DFT results

When In_Ta (12-fold site) in tantalum boride Ta3B2 (space group P4/mbm, no. 127) (substituted fraction x = 1/18) is calculated with r²SCAN+rVV10, the density of electronic states g(E) within roughly 0.4 eV on either side of the Fermi level is 0.276 states/eV per atom.

We ran HISS on intermetallic AuCuNi3Sn2 (space group P1, no. 1) and found that its density of electronic states g(E) within roughly 0.4 eV on either side of the Fermi level is 0.387 states/eV per atom.

We ran r²SCAN+rVV10 on a neutral Pd vacancy (site 3 of 3) in La2Pd4Ga3Si (space group C222) (30-atom cell) and found that its density of electronic states g(E) within roughly 0.4 eV on either side of the Fermi level is 0.585 states/eV per atom.

We ran OFR2 on Ti3Mo3PtAl (space group R3) and found that its density of electronic states g(E) within roughly 0.4 eV on either side of the Fermi level is 0.931 states/eV per atom.

When neutral V_Si in Pt4GeSi (space group P4/mmm, no. 123) (24-atom simulation cell) is calculated with BEEF-vdW, the density of electronic states g(E) within roughly 0.4 eV on either side of the Fermi level is 0.361 states/eV per atom.

When intermetallic MgPtAl (space group Pnma, no. 62) is calculated with vdW-DF-cx, the density of electronic states g(E) within roughly 0.4 eV on either side of the Fermi level is 0.342 states/eV per atom.

When Hf4FeP (space group P4/mcc) is calculated with revTPSS, the density of electronic states g(E) within roughly 0.4 eV on either side of the Fermi level is 0.906 states/eV per atom.

We ran rev-vdW-DF2 on neutral H_i in palladium bismuth telluride PdBiTe (space group P2_13, no. 198) (24-atom simulation cell) and found that its density of electronic states g(E) within roughly 0.4 eV on either side of the Fermi level is 0.435 states/eV per atom.

When Sb_Ge in L12 Fe3Ge (substituted fraction x = 1/8) is calculated with GGA-PBEsol, the density of electronic states g(E) within roughly 0.4 eV on either side of the Fermi level is 1.004 states/eV per atom, the DOS spin polarization near EF is -52.11 % and the maximum atom-resolved spin moment is 2.121 μ_B.

When intermetallic HfTaFe2Ga10 (space group I4/mmm, no. 139) is calculated with r²SCAN, the density of electronic states g(E) within roughly 0.4 eV on either side of the Fermi level is 0.402 states/eV per atom and the mixing enthalpy with respect to P4/mmm TaFeGa5 and P4/mmm HfFeGa5 is -0.110 meV per atom.

When the niobium germanide Nb2Ge (space group I4/mcm, no. 140) is calculated with r²SCAN, the density of electronic states g(E) within roughly 0.4 eV on either side of the Fermi level is 0.673 states/eV per atom.

When neutral C_i in yttrium aluminum antimonide Y6AlSb2 (space group P-62m, no. 189) (27-atom simulation cell) is calculated with TM, the density of electronic states g(E) within roughly 0.4 eV on either side of the Fermi level is 1.170 states/eV per atom.